Simulation summary

| Formula | Space group | Case | Functional | Remark | Result |
|---|---|---|---|---|---|
| PtAu5 | Cmmm | biaxial ε∥ = -2.4%, (100) plane | hybrid DFT (HSE06) | without LO-TO splitting | ω_max(Γ) 161 cm⁻¹ |
| CaAuCuSi2 | I-4m2 | at the lattice parameters of CaNiCuSi2 | DFT-PBEsol | - | bulk resistivity at room temperature 8.2 μΩ·cm |